HgZn4S2Te3 (Cm), (010) surface, 8.3 Å film; r2SCAN; EA: 3.60 eV
W2IrCo (P4/mmm), neutral Co monovacancy (VCo), 32 atoms per supercell; r2SCAN; average outward movement of the atoms coordinating the defect site: -0.007 Å; largest displacement of a host atom: 0.033 Å